We ran r2SCAN on ordered Ge1.25Si1.75C [Pm] (P = 15 GPa) and found that its longest Si–neighbour distance in the first coordination sphere is 2.302 Å and its change in cell volume is -9.946 %.
When Si [C2/m] (+3.6% isotropic strain within the (010) plane) is calculated with HSE06, the longest Si–neighbour distance in the first coordination sphere is 2.497 Å and the perpendicular strain ε_⊥ along the (010) normal is -1.387 %.
We ran r²SCAN+D3(BJ) on C2H12F6N2Si [C2/c] and found that its longest Si–neighbour distance in the first coordination sphere is 1.710 Å.
When Pd2Si5GeP4 [P1] ([010] axis strained uniaxially by -4.5%) is calculated with HSE06, the longest Si–neighbour distance in the first coordination sphere is 2.457 Å and the mean transverse normal strain is 1.314 %.
When MgCu2SiSe4 [Pmn21] (+3% biaxial strain in the (010) plane) is calculated with r2SCAN, the longest Si–neighbour distance in the first coordination sphere is 2.330 Å and the perpendicular strain ε_⊥ along the (010) normal is -2.592 %.
We ran HSE06 on Ca3SiO [Imma] and found that its longest Si–neighbour distance in the first coordination sphere is 3.582 Å.
When GeSiC3 [Imm2] is calculated with r2SCAN, the longest Si–neighbour distance in the first coordination sphere is 1.912 Å.
When PbSi6CGe6 [Cm] (+1% biaxial strain in the (001) plane) is calculated with r2SCAN, the longest Si–neighbour distance in the first coordination sphere is 2.445 Å and the perpendicular strain ε_⊥ along the (001) normal is -0.374 %.
When Sn6SiGe3 [Imm2] (at 1 GPa) is calculated with r2SCAN, the longest Si–neighbour distance in the first coordination sphere is 2.614 Å and the change in cell volume is -1.835 %.
We ran r2SCAN on Zr2WRu3Si3 [Amm2] and found that its longest Si–neighbour distance in the first coordination sphere is 2.781 Å.
We ran r2SCAN on Ge6Si5C3 [Cm] (P = 2 GPa) and found that its longest Si–neighbour distance in the first coordination sphere is 2.337 Å and its change in cell volume is -1.708 %.
We ran r2SCAN on Zr3Co4Si4 [Immm] (-1.6% isotropic strain within the (001) plane) and found that its longest Si–neighbour distance in the first coordination sphere is 2.768 Å and its perpendicular strain ε_⊥ along the (001) normal is 1.000 %.
When WSi2 [Pnma] is calculated with r2SCAN, the longest Si–neighbour distance in the first coordination sphere is 2.953 Å.
When SnGe4Si7 [Cm] (-2% isotropic strain within the (010) plane) is calculated with PBEsol, the longest Si–neighbour distance in the first coordination sphere is 2.521 Å and the perpendicular strain ε_⊥ along the (010) normal is 1.145 %.
We ran PBEsol on URh2Si2 [Fmmm] (+1.5% isotropic strain within the (110) plane) and found that its longest Si–neighbour distance in the first coordination sphere is 2.407 Å and its perpendicular strain ε_⊥ along the (110) normal is -0.674 %.
We ran r2SCAN on Ru3Al2Si [Cmmm] (+4.5% biaxial strain in the (100) plane) and found that its longest Si–neighbour distance in the first coordination sphere is 2.592 Å and its perpendicular strain ε_⊥ along the (100) normal is -3.184 %.
When Y4Au4SiGe3 [Cm] (-2.4% isotropic strain within the (010) plane) is calculated with r2SCAN, the longest Si–neighbour distance in the first coordination sphere is 2.552 Å and the perpendicular strain ε_⊥ along the (010) normal is 2.163 %.
When TaTi3C2Si2 [Pmm2] (P = 9 GPa) is calculated with r2SCAN, the longest Si–neighbour distance in the first coordination sphere is 3.040 Å and the change in cell volume is -4.858 %.
We ran HSE06 on wurtzite-derived BeSiN2 (-0.75% isotropic strain within the (001) plane) and found that its longest Si–neighbour distance in the first coordination sphere is 1.745 Å and its perpendicular strain ε_⊥ along the (001) normal is 0.227 %.
When ordered NiSi0.25Ge0.75 [Pm] (+3% isotropic strain within the (010) plane) is calculated with r2SCAN, the longest Si–neighbour distance in the first coordination sphere is 2.451 Å and the perpendicular strain ε_⊥ along the (010) normal is -4.296 %.